Computed values

[GGA-PBE] C1 O6 Si2 (C2, #5), -2% uniaxial strain along [010]: cell volume per atom = 10.6 Å³ per atom
[WC] Cl6 Cs5 Rb1 (P2/m, #10): computed electronic band gap = 5.32 eV
[rev-vdW-DF2] As1 B2 In2 N3 (Cm, #8): cell volume per atom = 13.1 Å³ per atom
[PBE+U] Cd1 Mn1 O6 Ti2 (Pmc2₁, #26): maximum local spin moment = 4.620 μB
[GGA-PBEsol] Ag1 H2 K1 O2 (Pma2, #28): computed min. direct gap = 1.341 eV
[LDA] Sn2SSeTe2 (Cm), on the lattice of Mo2SSeTe2: computed electronic band gap = 0.00 eV
[LDA] Al1 Ga1 In1 N3 (Cc, #9): conduction-band effective mass = 0.17 m₀
[GGA-PBEsol] Ni1 Si1 (P6₃/mmc, #194): D_calc = 5.789 g/cc, mean distance to the closest neighbouring atom = 2.333 Å, lattice parameter a = 3.480 Å, unit-cell edge length c = 4.747 Å, shortest interatomic distance involving Ni = 2.333 Å [observed: Ni1 Si1 (B31 (MnP type), Pnma): density = 5.86 g/cm³]